According to PBEsol, Co2 Fe1 (11-20) (No. 164) (3.7 Å film) has a work function φ of 4.3 eV.
According to PET-OMat-S (machine-learned potential), the (001) surface of YbSi (Cmcm) (7.7 Å film) has a surface energy per unit area of 1.2 J m⁻².
At the PBE level, O2 S1 Zn3 (No. 44) shows an atomic volume of 15 Å3/atom.
At the PBE level, R-Nb2O5 (1 0 0) (19.4 Å film) shows a nearest-neighbor distance averaged over all atoms of 1.849 Å, a film thickness (nucleus to nucleus) of 17.49 Å and a smallest interatomic separation of 1.758 Å.
At the PBE level, a neutral Ge interstitial in GeSi5 (Imm2) (30-atom cell, Ge-rich) (remark: doubtful: it includes the strain energy of another functional's geometry) shows a defect formation enthalpy ΔH_f of 3.9 eV.
At the PBEsol level, Ag1 Cl3 Li2 (0 1 0) (No. 71) (5.2 Å film) shows a nearest-neighbor distance averaged over all atoms of 2.494 Å, a film thickness (nucleus to nucleus) of 2.978 Å and a smallest interatomic separation of 2.431 Å.
According to PBE, N3 P1 Ti1 (No. 38) has an atomic volume of 13 Å3/atom.
According to PBE+D3(BJ), a sheet of TaSe2 (C2/m) (2 layers) has a cleavage energy E_cl of 0.7 J m⁻².
At the PBE0@PBE level, an atomically thin sheet of Bi2 S5 Sb2 Se1 (remark: doubtful) shows an E_vac − E_VBM of 6.7 eV.
At the MACE-MPA-0+D3(BJ) (machine-learned potential) level, the neutral point defect S_Se (site 1 of 7) in ordered AlSe0.875S0.125 (No. 8) (32-atom cell, from the pure elements) shows a defect formation enthalpy ΔH_f of -0.4 eV.
According to PBE, ordered Ge0.9Si0.1 (No. 160) has a VRH shear modulus G of 46.24 GPa, a polycrystalline Young's modulus (Hill) of 111.3 GPa, a C11 of 129.6 GPa, a C12 of 33.09 GPa and a C13 of 24.78 GPa.
At the PBE+D3(BJ) level, a sheet of InGaSe2 (P3m1) (1 layer) (remark: doubtful) shows an E_vac − E_VBM of 6.0 eV.